DFT results

According to r2SCAN+rVV10, ReO2F3 (rhenium dioxide trifluoride) (P2_1/c) has a unit-cell parameter a of 5.363 Å, a lattice parameter b of 4.815 Å and a unit-cell parameter c of 12.34 Å.